monoclinic Ge2P4Si (P21/m) was studied in GGA-PBE, where its ⟨dNN⟩ (P site, 3-fold coordination) equals 2.340 Å.